Calculations on gaseous GeMe3(OSiH3) (name: trimethyl(siloxy)germane) with ωB97M-V//ωB97X-D3(BJ) yield an O 2p character of the orbital vacated on vertical ionization of 38 %, a C 2p character of the orbital vacated on vertical ionization of 35 %, a H 1s character of the orbital vacated on vertical ionization of 16 %, a Ge 4p character of the orbital vacated on vertical ionization of 5 % and an RMS radius of the orbital vacated by vertical ionization of 2.1 Å.
Calculations on lutetium-doped wurtzite Al$_{0.75}$Sc$_{0.25}$N (8.33% of cation sites) (0 GPa, Al$_{32}$Sc$_{12}$Lu$_4$N$_{48}$ quasirandom supercell, single configuration) with HSE06 on r²SCAN+rVV10 geometries (remark: this method missed its lab check) yield a calculated electronic band gap (counting any defect levels) of 4.65 eV.
Calculations on cyclo[CH$_2$CH$_2$CH$_2$CH$_2$CH$_2$CH$_2$]* on Rh(111) with rev-vdW-DF2 (remark: this method missed its lab check on binding energies) yield a free energy of adsorption with harmonic vibrational contributions at 200 °C and 10 Pa of 0.33 eV, a free energy of adsorption with harmonic vibrational contributions at 300 °C and 10 Pa of 0.56 eV and a free energy of adsorption with harmonic vibrational contributions at 400 °C and 10 Pa of 0.79 eV.
With PW6B95-D3(BJ)//ωB97X-D3(BJ), we obtain for the gas-phase ligand exchange TiCpCl3 + Si2H6 → TiHCpCl2 + SiH3SiH2Cl (remark: not checked against measurements) an enthalpy of reaction at 298 K of 68.4 kJ/mol.
With TASK on r²SCAN+rVV10 geometries, we obtain for a wurtzite Al$_{0.67}$Sc$_{0.33}$N(0001) film sandwiched between two Al(111) electrodes under short-circuit boundary conditions (8 cation planes thick, ordered alloy with zigzag chains of the rarer cation, fcc Al strained to fit the film, abrupt single-domain model, with 1/3 F added for each outermost cation at its top interface, polarized toward the top interface) (remark: the same calculation in HSE06 missed its lab check; an electrode reconstructed) a φ$_{Bn}$ at the interface where P points from the electrode into the film of 1.07 eV, a Schottky barrier for electrons Φ$_{Bn}$ (P toward the contact) of 1.02 eV, a p-type SBH (polarization away from the interface) of 2.78 eV and a hole barrier height for polarization directed toward the interface of 2.82 eV.
Calculations on a Zn atom (bonded to 4 O; 3.43 Å from the defect) at interstitial H (charge -1; as a hydroxyl; nearest metals Ga at 2.3 Å, Ga at 2.5 Å, Zn at 2.8 Å, In at 2.9 Å and In at 3.0 Å) in amorphous-phase InGaZnO$_4$ with r2SCAN (remark: not checked against measurements; a learned potential made the glass; it may ionize in a larger cell; metals trap two of the electrons, and in HSE06 such forms are almost never as stable as charge +1; includes a lasting rearrangement of the glass; without the cell's charged background, about 0.2 eV higher per unit of positive charge; with the core hole its sign may differ) yield a Zn 1s XPS binding energy shift (initial-state approximation) referenced to the mean of all Zn sites in the defect-free film of -0.07 eV and a ΔE$_B$(Zn 1s, initial state) with respect to the same site in the defect-free cell of -0.58 eV.
Calculations on Cd_Al at the 180° domain wall parallel to (10$\bar{1}$0) in hexagonal wurtzite AlN (IDB* (zigzag) domain wall, total defect charge q = -1, one per 93 Å² of wall area) with r²SCAN+rVV10 (remark: not checked against measurements; uncorrected for its images' field, which can attract the wall) yield an energy of attraction between the defect and the domain wall (negative if they repel) of 0.049 eV and an absolute energy difference between the two domains of 0.000 eV.
With r2SCAN, we obtain for an O atom (of a hydroxyl; neighbours Zn at 2.04 Å (which has 5 O), Zn at 2.10 Å (4 O), In at 2.32 Å (6 O); H at 0.970 Å; 0.97 Å from the defect) at interstitial H (charge +1; as a hydroxyl; nearest metals Zn at 2.4 Å, Zn at 2.4 Å, Zn at 2.4 Å, In at 2.5 Å and In at 2.7 Å) in amorphous In-Zn oxide (In:Zn = 1:3) (remark: such values missed their lab check; a learned potential made the glass) a C_Q (e²qQ/h) of ¹⁷O of -5.76 MHz and a η (EFG) of 0.54.